VOF (P41212)
functional: HSE06 hybrid DFT
volume: 10.9 Å³ per atom

La5YSb6 (C2/m), (010) surface, 13.6 Å film
functional: PET-OMAD-S (machine-learned potential)
surface energy: 0.76 J/m²

tetragonal Br₅Cs₂NbS (I4mm), neutral missing Cs atom, 36-atom supercell
functional: HSE06 hybrid DFT
calculated widest gap near the Fermi level: 2.421 eV
calculated gap between filled and empty levels: 0.000 eV

tetragonal CuO₆RuSr₂ (I4/m)
functional: GGA-PBEsol
formation energy: -1.75 eV per atom

tetragonal GeSi₃TaW (P4mm)
functional: rMS-RPBEl
density of states within about 0.4 eV of the Fermi level: 0.234 states/eV per atom

orthorhombic CoNiRu (Pmm2), (010) surface plane, 5.3 Å thick layer
functional: GGA-PBEsol
work function: 4.89 eV

NbW (Amm2), (010) surface, 9.6 Å film
functional: SOGGA
work function: 4.06 eV

Ga7P4As3 (Imm2), Pb substituting for Ga (next to 3 As and 1 P), 1 in 14
functional: TM
remark: doubtful: it includes the strain energy of another functional's geometry
substitution energy: 2.12 eV

monoclinic Bi₂O₁₂S₃ (C2/c)
functional: optB86b-vdW
calculated widest gap near the Fermi level: 4.473 eV
calculated gap between filled and empty levels: 4.473 eV

AlCl3, Pb substituting for Al in a sheet, 1 in 8
functional: DFT-LDA
work function: 6.86 eV

orthorhombic Ge₃Pt₂W (Pmc2₁), (010) surface plane, 9.3 Å thick layer
functional: HSE06 hybrid DFT
remark: doubtful: it includes the strain energy of another functional's geometry
surface energy: 2.47 J/m²

Sr2AgBi (Fm-3m), (110) surface, 11.2 Å film
functional: HSE06 hybrid DFT
calculated band gap: 0.24 eV

orthorhombic Al₆CoNi₆Pt₂Ru (Imm2)
functional: DFT-LDA
remark: doubtful: it includes the strain energy of another functional's geometry
formation energy: -0.56 eV per atom

tetragonal CrGeO₄ (I4₁md), neutral Ge antisite on the Cr site, 36-atom simulation cell, with respect to the elemental phases
functional: HSE06 hybrid DFT
remark: doubtful: it includes the strain energy of another functional's geometry
formation energy: 0.59 eV

trigonal Ni₃PdPt₂ (P3m1)
functional: GGA-PBEsol
formation energy: 0.04 eV per atom

monoclinic CaWO₄ (calcium tungsten oxide) (C2/c), neutral missing W atom, 24-atom simulation cell, with respect to the elemental phases
functional: r2SCAN meta-GGA
formation energy: 13.58 eV